Calculated properties

PBEsol gives ordered Na0.5Li0.5BeAs in P-3m1, no. 164 a static ε_r of 15.8.